Simulation summary

According to transition-state theory on r2SCAN+rVV10, the reaction Mo(NMe2)4 → C8H23MoN4* + H* (by C-H scission; Mo(NMe2)4 = tetrakis(dimethylamido)molybdenum) at a full inhibitor layer of butanethiol (bound by BuSH → C4H9S* + ½ H2; 6.1 per nm²) on clean (110) surface of tungsten (1.48 nm² surface unit cell, gas-phase pressure of 10 Pa) (remark: not checked against measurements; from a constrained structure, not a true saddle; with estimated vibrations) has an Arrhenius activation energy of the reaction from the adsorbed state at 250 °C of 7.41 eV, a log10 of the prefactor of the reaction from the adsorbed state in s⁻¹ at 250 °C of 8.6, a log10 of the surface reaction rate constant relative to the adsorbed state, k in s⁻¹, T = 250 °C of -62.8 and a log10 of the reaction probability at 250 °C of -78.1.
At the transition-state theory on rev-vdW-DF2//r2SCAN+rVV10 level, the reaction [CHO2]* + Ru(tmm)(CO)3 → [CHO2]Ru(tmm)(CO)2* + CO (Ru(tmm)(CO)3 = tricarbonyl(trimethylenemethane)ruthenium) at a full inhibitor layer of HCOOH (bound by HCOOH → CHO2* + ½ H2; 6.7 per nm²), less one molecule per cell, on clean (111) surface of copper (1.48 nm² surface unit cell, gas-phase pressure of 10 Pa) (remark: not checked against measurements; with estimated vibrations) shows an Arrhenius activation energy of the reaction from the adsorbed state at 250 °C of 1.61 eV, a log10 of the surface reaction rate constant relative to the adsorbed state, k in s⁻¹, T = 250 °C of -3.0, a log k<sub>b</sub> (base 10, backward reaction, s⁻¹) at 250 °C of 4.0, an E<sub>A</sub> (Arrhenius) for volatile product desorption at 250 °C of 0.85 eV, a log10(k<sub>des</sub>/s⁻¹) of the gaseous product at 250 °C of 6.3 and a log10 of the reaction probability at 250 °C of -15.4.